Simulation summary

Within LDA on r2SCAN+rVV10 geometries, a short-circuited TiN(111)/Hf0.5Zr0.5O2(001)/TiN(111) capacitor with a polar Pca2_1 film and Ti-terminated electrodes (8 cation planes thick, ordered alloy, rock-salt TiN strained to fit the film, single domain, polarization counted from cubic fluorite, with Sn in place of all the outermost cations at its top interface, polarized away from the top interface) (remark: not checked against measurements; an interface reacted; the film became distorted at an interface; the reference film became distorted at an interface) is found to have a change in electron barrier height at the top interface relative to the stoichiometric interface of 1.59 eV. Within PBEsol on r2SCAN+rVV10 geometries, a RuAl(110)/FE-Hf0.5Zr0.5O2(001) (Pca2_1)/RuAl(110) junction at zero bias (short circuit) (8 cation planes thick, ordered alloy, CsCl-type RuAl strained to fit the film, abrupt single-domain model, polarization counted from cubic fluorite, with 1 O removed for each outermost cation at its top interface, polarized toward the top interface) (remark: not checked against measurements; a band edge may be pinned at the Fermi level) is found to have a change in electron barrier height at the top interface relative to the stoichiometric interface of -1.17 eV.